Calculated properties

| Formula | Space group | System | Theory | Result |
|---|---|---|---|---|
| TiCoGe | P-62m | - | PBEsol | mean density of states in a window of roughly ±0.4 eV centred on E$_{F}$ 0.782 states/eV per atom; spin polarization ratio near the Fermi energy 3.03 %; largest atomic spin magnetic moment 0.147 Bohr magnetons |
| tetragonal WGeSi | P4/nmm | neutral O$_{i}$ center, 24-atom cell | PBEsol | mean density of states in a window of roughly ±0.4 eV centred on E$_{F}$ 0.334 states/eV per atom |
| AuIn4 | I4/mmm | - | r2SCAN | mean density of states in a window of roughly ±0.4 eV centred on E$_{F}$ 0.397 states/eV per atom |
| D022 NbAl$_{3}$ | - | - | PBE | mean density of states in a window of roughly ±0.4 eV centred on E$_{F}$ 0.154 states/eV per atom |
| rhombohedral hafnium titanium carbide Hf$_{3}$TiC$_{4}$ | R$\bar{3}$m | neutral Vac$_{Hf}$ center (site 1 of 2), 32-atom cell | PBE | mean density of states in a window of roughly ±0.4 eV centred on E$_{F}$ 0.282 states/eV per atom |
| monoclinic Ag | C2/m | Pt$_{Ag}$ center, 12.5% Pt | PBE | mean density of states in a window of roughly ±0.4 eV centred on E$_{F}$ 0.262 states/eV per atom |
| trigonal NbWSe$_{3}$Te | P3m1 | neutral W$_{Se}$ center (site 1 of 3), 24-atom cell | PBE | mean density of states in a window of roughly ±0.4 eV centred on E$_{F}$ 0.624 states/eV per atom |
| tetragonal calcium tin germanide Ca$_{2}$SnGe$_{2}$ | P4/mbm | neutral Sn$_{Ca}$ center, 30-atom cell | SCAN | mean density of states in a window of roughly ±0.4 eV centred on E$_{F}$ 0.396 states/eV per atom |